Mg₅Te₄S (I-4m2)
functional: the study of doping limits (r²SCAN+rVV10, against HSE06's band edges)
E_C − E_F at the n-type doping limit: -0.308 eV
E_F − E_V at the p-type doping limit: 0.33 eV

CsFeF3 (C2/c)
functional: r²SCAN+U
site magnetic moment (max.): 3.46 Bohr magnetons
net magnetization: 0.19 T
energy change from FM to the most stable non-FM ordering: -18 meV per magnetic atom
expt.: CsFeF3 (6H hexagonal perovskite, P63/mmc): saturation moment per atom 0.262 μB (4.2 K)

TiTaN (P2/m)
functional: r²SCAN
net magnetic moment μ: 0.0 μ_B/atom

Sr₂Rh₃Ge (R-3m), (10-11) surface
functional: r²SCAN
surface energy γ: 1.0 J m⁻²

SbS (P21/c)
functional: r²SCAN+rVV10
net magnetic moment μ: 0.0 μ_B/atom

MAX-phase Zr₂InN, (0001) surface, slab: large
functional: RPBE
DFT (RPBE) adsorption energy for H*: -1.28 eV

Sc₃ZrBN₃ (Pm-3m)
functional: r²SCAN
average volume per atom: 12 Å³ per atom

Pb₂Bi₂NiTi₃O₁₂ (P1)
functional: r²SCAN+U+rVV10
density: 8.12 g/cc
formation energy with respect to competing phases: 22 meV per atom

Mn14FeGa (Cmmm)
functional: r²SCAN
bulk modulus B: 86 GPa

K₂Sb₄S₇ (C2/c)
functional: r²SCAN+rVV10
theoretical E_g^dir: 1.81 eV

Pt₂Al₃ (P-3m1)
functional: r²SCAN+rVV10
theoretical energy gap: 0.0 eV

N₃S₃F₃ (thiazyl fluoride trimer) (R-3), substitutional Sb impurity at the S site (Sb_S)
functional: r²SCAN+rVV10, against HSE06's band edges
defect donor level below the conduction band edge: 2.89 eV
depth ΔE of the deepest defect level from the closer of E_c and E_v: 2.58 eV
defect PL peak position: 2.24 eV
classical energy barrier to non-radiative capture at the defect: 1.26 eV

ZrSiSe (zirconium silicon selenide) (P4/nmm), (001) surface
functional: r²SCAN
remark: on (001), next to Se and Zr
DFT-r2SCAN reaction barrier for H₂ dissociation starting from the free molecule and clean surface: 2.117 eV
E_FS(H₂ dissociation, adjacent fragments, r²SCAN): 1.86 eV
r2SCAN transition-state energy for H₂ dissociation: 2.12 eV

CdAsP (P4₃2₁2)
functional: r²SCAN
enthalpy of formation: -0.1 eV atom⁻¹

YB (R-3m), (0001) surface
functional: RPBE
RPBE-calculated adsorption energy E_ads for OH: -2.33 eV

Ga₂Te₃ (gallium sesquitelluride) (Cc), (010) surface
functional: r²SCAN+rVV10
electron affinity at the semilocal level: 3.97 eV
semilocal ionisation potential IP = E_vac − E_V: 4.88 eV